## an O vacancy with added Cl near the interface of SiO2 on Si3N4, 0.2 Å into the amorphous Si3N4 from interface 1
r2SCAN results
remark: one site in one model; the defect moves or rebonds away from this site; the same calculation in HSE06 missed its lab check
(+1/-1) charge transition level above the a-Si<sub>3</sub>N<sub>4</sub> VBM: 1.31 eV